DFT results

r²SCAN+U+rVV10 predicts that AgCu2CoF8 (space group C2) has a volume of 11.9 Å³/atom. r²SCAN+rVV10 gives NaBiZnCl6 (space group P-31c) a nearest neighbours (Zn–Cl) of 2.47 Å, a nearest neighbours (Bi–Cl) of 2.72 Å and a nearest neighbours (Na–Cl) of 2.80 Å. r²SCAN gives Ra3EuTa2O9 (space group P-3m1) a computed band gap with spin-orbit coupling of 0.00 eV. r²SCAN+rVV10 gives InZrS2 (space group R-3m) a states at the Fermi level per eV per atom of its element (In 5s) of 0.13, a states at the Fermi level per eV per atom of its element (In 5p) of 0.48, a states at the Fermi level per eV per atom of its element (Zr 4d) of 0.86 and a states at the Fermi level per eV per atom of its element (S 3p) of 0.11. r²SCAN+rVV10 gives Cs3TeO4F (space group P-43m) a bulk over shear modulus of 2.69, a longitudinal sound speed of 3.02 km/s, a transverse sound speed of 1.51 km/s, a mean sound speed of 1.69 km/s, a Debye temperature of 171 K and a minimum lattice thermal conductivity of 0.39 W/(m K). r²SCAN+rVV10 shifted to the HSE06 gap gives Al2Te3 (space group R3) a refractive index at long wavelengths of 2.76, an electronic permittivity of 7.63, a refractive index at 589 nm of 3.07, a birefringence at long wavelengths of 0.159, a birefringence at 589 nm of 0.292 and an onset of direct absorption at 1 per μm of 2.07 eV. r²SCAN+rVV10 shifted to the HSE06 gap gives CaGa2Te4 (space group Cccm) a refractive index at long wavelengths of 2.98, an electronic permittivity of 8.88, a refractive index at 589 nm of 3.56, a birefringence at long wavelengths of 0.349, a birefringence at 589 nm of 0.435 and an onset of direct absorption at 1 per μm of 2.20 eV. r²SCAN+rVV10 gives Y5BiTe4 (space group I4/mmm) an energy of formation of -1.47 eV/atom. r²SCAN gives Pd5AuAl3 (space group P63/mcm) a field gradient Vzz (Al) of 2.45 ×10²¹ V/m², a field gradient's asymmetry (Al) of 0.29, a quadrupole coupling size (Al) of 8.69 MHz and a highest NQR line (Al) of 2.56 MHz. r²SCAN gives Sc2Pd4GaSi (space group Amm2) an interband ε2 (3 eV) of 13 and an interband ε2 (5 eV) of 8.0. r²SCAN predicts that pyrargyrite (silver thioantimonite) has a mean Bader charge (Ag) of 0.40 e, a mean Bader charge (Sb) of 1.14 e and a mean Bader charge (S) of -0.78 e. r²SCAN+rVV10 gives Ba6IrAu (space group C2/m) an elastic constant (C46) of -1.1 GPa. r²SCAN predicts that Nb10Ge6N (space group P-31m) has a states at the Fermi level per eV per atom of its element (Nb 4d) of 0.87, a states at the Fermi level per eV per atom of its element (Ge 4s) of 0.014, a states at the Fermi level per eV per atom of its element (Ge 4p) of 0.12 and a states at the Fermi level per eV per atom of its element (N 2p) of 0.080. r²SCAN gives LaFeSi (space group P4/nmm) a mean Bader charge (La) of 1.20 e, a mean Bader charge (Fe) of -0.11 e and a mean Bader charge (Si) of -1.09 e. r²SCAN gives Na4TlY3O8 (space group R-3m) an energy above hull of 23 meV/atom, a cohesive energy of 5.16 eV/atom, a density of 5.23 g/cm³ and a formation energy with spin-orbit coupling of -2.564 eV/atom. r²SCAN predicts that WFe2Ir (space group P4/mmm) has a colour CIELAB (L*) of 84, a colour CIELAB (a*) of -1, a colour CIELAB (b*) of 4 and a colour CIELAB (C*) of 4.